DFT results

amorphous HfO2 with 6.7 OH per nm², reaction O-H* + HfCp(NMe2)3 → O-Hf(C5H5)(NMe2)2* + HNMe2 (HfCp(NMe2)3 = (cyclopentadienyl)tris(dimethylamido)hafnium) at a full inhibitor layer of 1-octanethiol (bound by OctSH + OH* → C8H17S* + H2O; 4.2 per nm²), less one molecule per cell,, 1.19 nm² cell, gas at 10 Pa by transition-state theory on ωB97M-V//r2SCAN+rVV10 (remark: not checked against measurements; a spectator ligand has slipped on or left its metal; a surface atom is drawn up, over an unknown barrier; from a constrained structure, not a true saddle; one patch of a glass that a learned potential made; the separated products may be too high; the top may be a constrained point on the way into the layer; with estimated vibrations) → log₁₀ of the net reaction rate per surface site (s⁻¹) at 150 °C, side reactions ignored -21.1, log₁₀ of the net reaction rate per surface site (s⁻¹) at 250 °C, side reactions ignored -18.4, log₁₀ of the net reaction rate per surface site (s⁻¹) at 350 °C, side reactions ignored -16.6
pristine Cu(111), tetraisopropoxohafnium adsorbed on a full inhibitor layer of acetic acid (bound by AcOH → C2H3O2* + ½ H2; 6.7 per nm²), 1.48 nm² supercell by r2SCAN+rVV10 → shortest intermolecular H···H contact (molecule to inhibitor) 2.11 Å, h(Hf) of the precursor above the uppermost heavy atom of the unperturbed layer 3.6 Å, sum of the Bader net atomic charges over the adsorbed molecule 0.01 e
a-SiO2 with a surface OH coverage of 4.1 per nm², reaction [C7H17NO2Si]H* + Ru(EtCp)2 → [C7H17NO2Si]Ru(EtCp)* + EtCpH (Ru(EtCp)2 = bis(ethylcyclopentadienyl)ruthenium) at a full inhibitor layer of (3-aminopropyl)triethoxysilane (bound by APTES + H* → SiC7H18NO2* + C2H6O; 1.4 per nm²), lateral cell area 1.45 nm², under 10 Pa of gas by transition-state theory on ωB97M-V//r2SCAN+rVV10 (remark: not checked against measurements; an unconfirmed saddle; one patch of a glass that a learned potential made; the separated products may be too high; the slab has a lower form; with estimated vibrations) → log₁₀ of the net reaction rate per surface site (s⁻¹) at 150 °C, side reactions ignored -29.9
non-crystalline Si3N4 with areal densities of 4.3 F and 4.3 NH per square nanometre, reaction Hf(OtBu)4 → Hf(OtBu)3* + OtBu* (opening one of the surface's Si-N bonds; Hf(OtBu)4 = tetrakis(tert-butoxo)hafnium), lateral cell area 1.16 nm², under 10 Pa of gas by transition-state theory on HSE06-D3(BJ)//r2SCAN+rVV10 (remark: r2SCAN+rVV10 missed its lab check on sticking probabilities; a higher saddle may lie on the way; crowded by its periodic images; its edge-sharing tetrahedra may be unusually reactive; one patch of a glass that a learned potential made; the slab has a lower form; with estimated vibrations) → base-10 logarithm of the unimolecular rate constant from the adsorbed state in s⁻¹ at 250 °C 5.1
pristine W(110), H2 adsorbed on a full inhibitor layer of octylphosphonic acid (bound by OctPO3H2 → PC8H18O3* + ½ H2; 5.4 per nm²), 1.48 nm² supercell by RPBE//r2SCAN+rVV10 (remark: r2SCAN+rVV10 missed its lab check on layers' densities and losses) → molecular ΔE_ads (negative for binding) 0.33 eV
Ge(100)-(2×1), with one H on each dimer atom, MoCl5 adsorbed, 1.28 nm² cell by optB88-vdW//r2SCAN+rVV10 (remark: not checked against measurements; an electron probably moves on adsorption) → molecular ΔE_ads (negative for binding) -1.07 eV
Si0.5Ge0.5(100)-(2×1), with one H on each dimer atom, reaction Ge-H* + SiCl4 → Ge-Cl* + SiHCl3, 1.22 nm² cell, gas at 10 Pa by transition-state theory on HSE06-D3(BJ)//r2SCAN+rVV10 (remark: r2SCAN+rVV10 missed its lab check on sticking probabilities; one random arrangement of the alloy) → Arrhenius activation energy at 250 °C, relative to the adsorbed state 1.48 eV, base-10 logarithm of the unimolecular rate constant from the adsorbed state in s⁻¹ at 250 °C -2.1, base-10 logarithm of the reverse rate coefficient in s⁻¹ at 250 °C -1.8, log10 of the reaction probability at 250 °C -14.1
bare Ru(0001), reaction C2H5S* → C2H5* + S* at a full inhibitor layer of ethanethiol (bound by EtSH → C2H5S* + ½ H2; 6.3 per nm²), 1.57 nm² cell by transition-state theory on rev-vdW-DF2//r2SCAN+rVV10 (remark: r2SCAN+rVV10 missed its lab check on layers' densities and losses; its electronic state is in doubt; the loss may only thin the layer; the product can fall back, so it assumes a further step that takes 1 s; the products may lie far above their lowest places; with estimated vibrations) → log₁₀ of the net reaction rate per surface site (s⁻¹) at 150 °C, side reactions ignored 0.4, log₁₀ of the net reaction rate per surface site (s⁻¹) at 250 °C, side reactions ignored 0.2, log₁₀ of the net reaction rate per surface site (s⁻¹) at 350 °C, side reactions ignored 0.1, log₁₀ of the net reaction rate per surface site (s⁻¹) at 450 °C, side reactions ignored 0.1
clean TiN (100) facet, reaction [C4H9S]* + RuCpEt(CO)2 → [C4H9S]Ru(C5H5)Et(CO)* + CO (RuCpEt(CO)2 = dicarbonyl(cyclopentadienyl)(ethyl)ruthenium) at a full inhibitor layer of butanethiol (bound by BuSH → C4H9S* + ½ H2; 5.6 per nm²), less one molecule per cell,, 1.78 nm² supercell by optB88-vdW//r2SCAN+rVV10 (remark: not checked against measurements; its electronic state is in doubt; other bonds change too; the reference layer relaxed to a lower form) → ΔEr for forming the adsorbed products from the non-interacting reactants 1.75 eV
a-Ta2O5 with a surface OH coverage of 4.7 per nm², reaction O-H* + Mo(MeCp)(CO)2(NO) → O-Mo(CO)2(NO)* + MeCpH (Mo(MeCp)(CO)2(NO) = dicarbonyl(methylcyclopentadienyl)(nitrosyl)molybdenum), 1.27 nm² supercell by ωB97M-V//r2SCAN+rVV10 (remark: r2SCAN+rVV10 missed its lab check on barriers; one patch of a glass that a learned potential made; the slab has a lower form) → activation energy Ea referenced to the adsorbed state 1.73 eV, apparent activation energy relative to the separated reactants 0.25 eV
pristine Pt(111), reaction HfCp(NMe2)3 → C11H22HfN3* + H* (by C-H scission; HfCp(NMe2)3 = (cyclopentadienyl)tris(dimethylamido)hafnium), 1.07 nm² supercell by optB88-vdW//r2SCAN+rVV10 (remark: not checked against measurements; its electronic state is in doubt) → ΔE_rxn (separated reactants → adsorbed products, surface annealed) -2.86 eV
Si(110) surface with each topmost Si atom capped by one hydrogen atom, reaction Ru(tmm)(CO)3 → Ru(tmm)(CO)2* + CO (Ru(tmm)(CO)3 = tricarbonyl(trimethylenemethane)ruthenium), 1.25 nm² supercell by rev-vdW-DF2//r2SCAN+rVV10 (remark: r2SCAN+rVV10 missed its lab check on barriers) → activation energy Ea referenced to the adsorbed state 1.78 eV, apparent activation energy relative to the separated reactants 1.43 eV